DFT results

Fe₄Ge₃Si (#229) was studied in sX-LDA (remark: doubtful), where its density of states within about 0.4 eV of the Fermi level equals 0.165 states/eV per atom.
aluminium diboride (#191) was studied in HISS, where its density of states within about 0.4 eV of the Fermi level equals 0.102 states/eV per atom.
As₄Hf₃ScTi₄ (#107) was studied in DFT (LDA), where its density of states within about 0.4 eV of the Fermi level equals 0.567 states/eV per atom.
Within DFT-PBEsol, NiPt₂Te₆ (#148) is found to have a density of states within about 0.4 eV of the Fermi level of 0.456 states/eV per atom, a shear modulus (Hill average) of 35.23 GPa, a Young's modulus (Hill average) of 89.64 GPa, a highest zone-centre vibration of the computed cell of 212.8 cm⁻¹, an energy of mixing from PtTe2 and NiTe2 in the P-3m1 structure of 6.487 meV/atom and a Poisson's ratio (Hill average) of 0.272.
Ti6FeRuRh4 (I4/mmm) was studied in HSEsol, where its density of states within about 0.4 eV of the Fermi level equals 0.454 states/eV per atom and its energy of mixing from Ti3FeRh2 and Ti3RuRh2 in the P4/mmm structure equals 3.448 meV/atom.
Within rSCAN, Ge₂SiSn (#25) is found to have a density of states within about 0.4 eV of the Fermi level of 0.035 states/eV per atom.
Within N12, AuAg4Sn (Pm) is found to have a density of states within about 0.4 eV of the Fermi level of 0.267 states/eV per atom.
Ge₄PbSi₄Sn₃ (#1) was studied in vdW-DF2, where its density of states within about 0.4 eV of the Fermi level equals 0.067 states/eV per atom.
Within vdW-DF2, NbWO4 (Pm) is found to have a density of states within about 0.4 eV of the Fermi level of 0.458 states/eV per atom.
Within DFT (LDA), As₄Ca₃P₂Sr₃ (#189) (lattice fixed to that of Ba₃Sr₃As₄P₂) is found to have a density of states within about 0.4 eV of the Fermi level of 0.152 states/eV per atom.
Ca₄LaSe₆Y (#12) was studied in hybrid DFT (HSE06), where its density of states within about 0.4 eV of the Fermi level equals 0.213 states/eV per atom and its energy of mixing from Ca2LaSe3 and Ca2YSe3 in the P-3m1 structure equals 4.002 meV/atom.
Ru2Pd4NiPtGe4 (I-42m) was studied in hybrid DFT (HSE06), where its density of states within about 0.4 eV of the Fermi level equals 0.452 states/eV per atom and its highest zone-centre vibration of the computed cell equals 306.4 cm⁻¹.
Within vdW-DF2, Mo2WRu3Ni6 (C2/m) is found to have a density of states within about 0.4 eV of the Fermi level of 1.025 states/eV per atom.
Cu₃IrMg₆Rh₂ (#12) (6 GPa) was studied in DFT-PBEsol, where its density of states within about 0.4 eV of the Fermi level equals 0.322 states/eV per atom.
Within HSE12s, Ge₄SiSn₇ (#156) is found to have a density of states within about 0.4 eV of the Fermi level of 0.067 states/eV per atom.
Within DFT-PBEsol, O₂SZr₃ (#194) (lattice fixed to that of Zr₃C₂S) is found to have a density of states within about 0.4 eV of the Fermi level of 0.552 states/eV per atom.
Within DFT (r2SCAN), Au₂In₈NiPd (#139) (lattice fixed to that of NiPdAu₂Sn₈) is found to have a density of states within about 0.4 eV of the Fermi level of 0.382 states/eV per atom.
GaN₂Zn (#115) was studied in MS2, where its density of states within about 0.4 eV of the Fermi level equals 0.455 states/eV per atom.
InLa₂NSr (#123) was studied in BLYP, where its density of states within about 0.4 eV of the Fermi level equals 0.647 states/eV per atom.
Al₃B₄NP₆ (#160) was studied in DFT-PBEsol, where its density of states within about 0.4 eV of the Fermi level equals 0.114 states/eV per atom.
Within HSE12, Fe3GaPb2 (P6/mmm) is found to have a density of states within about 0.4 eV of the Fermi level of 0.358 states/eV per atom and a largest spin moment on one atom of 3.216 μB.
IrNiCu4 (P4/mmm) was studied in AM05, where its density of states within about 0.4 eV of the Fermi level equals 0.842 states/eV per atom.
Within DFT (r2SCAN), AuPt (#123) (superlattice with a 1 + 1 repeat) is found to have a density of states within about 0.4 eV of the Fermi level of 0.892 states/eV per atom, a Drude plasma energy (mean over directions) of 7.071 eV, a Drude plasma energy (in the basal plane) of 7.288 eV, a Drude plasma energy (along c) of 6.617 eV, a resistivity times mean free path, ρλ (mean over directions) of 8.002 10⁻¹⁶ Ω m² and a resistivity times mean free path, ρλ (in the basal plane) of 7.340 10⁻¹⁶ Ω m².
C₄Si₂Ta₃Ti₃ (#156) was studied in DFT (LDA), where its density of states within about 0.4 eV of the Fermi level equals 0.368 states/eV per atom.
Within AM05, NbZr4TiN6 (P4mm) is found to have a density of states within about 0.4 eV of the Fermi level of 0.380 states/eV per atom.
LaAgMg4In (P4/mmm) was studied in DFT-PBEsol, where its density of states within about 0.4 eV of the Fermi level equals 0.520 states/eV per atom and its highest zone-centre vibration of the computed cell equals 242.7 cm⁻¹.
Within DFT-PBEsol, Ir₃Rh₃Ta₂VZn₃ (#44) is found to have a density of states within about 0.4 eV of the Fermi level of 0.435 states/eV per atom, a shear modulus (Hill average) of 100.6 GPa, a Young's modulus (Hill average) of 267.0 GPa, a highest zone-centre vibration of the computed cell of 230.1 cm⁻¹, an energy of mixing from TaIrRhZn and VIrRhZn in the I-4m2 structure of 1.721 meV/atom and a Poisson's ratio (Hill average) of 0.327.
Within rMS-RPBEl, Sn2Mo2SSe7 (P3m1) (on the lattice of Ti2Mo2SSe7) is found to have a density of states within about 0.4 eV of the Fermi level of 0.324 states/eV per atom.
Within DFT-PBEsol, CN₅Ta₆ (#162) is found to have a density of states within about 0.4 eV of the Fermi level of 0.257 states/eV per atom, a shear modulus (Hill average) of 218.1 GPa, a Young's modulus (Hill average) of 544.2 GPa, an elastic constant C11 of 662.2 GPa, an elastic constant C12 of 239.0 GPa and an elastic constant C13 of 185.5 GPa.
Within WC, BaGaSi (#187) is found to have a density of states within about 0.4 eV of the Fermi level of 0.488 states/eV per atom.
Within HSE12s, Sc8Zr2ZnHg (I4/mmm) (-1% uniaxial strain along [110]) is found to have a density of states within about 0.4 eV of the Fermi level of 1.026 states/eV per atom, an energy relative to the unstrained cell of 0.723 meV/atom and a uniaxial stress, positive in tension of -0.822 GPa.
Ag₃AuNb (#8) was studied in DFT-PBEsol, where its density of states within about 0.4 eV of the Fermi level equals 0.787 states/eV per atom, its shear modulus (Hill average) equals 38.83 GPa, its Young's modulus (Hill average) equals 107.4 GPa, its highest zone-centre vibration of the computed cell equals 188.1 cm⁻¹, its energy of mixing from NbAu4 and NbAg4 in the I4/m structure equals -34.13 meV/atom and its Poisson's ratio (Hill average) equals 0.383.